Calculated properties

Formula, Symmetry, Functional, Result
Al₂S₃, #12, DFT-r2SCAN, mean Bader effective charge Q_B of Al 2.36 e; mean Bader effective charge Q_B of S -1.57 e
CsMg₄SbAs₂, #123, r2SCAN+rVV10, mean Bader effective charge Q_B of Cs 0.78 e; mean Bader effective charge Q_B of Mg 1.57 e; mean Bader effective charge Q_B of Sb -2.52 e; mean Bader effective charge Q_B of As -2.27 e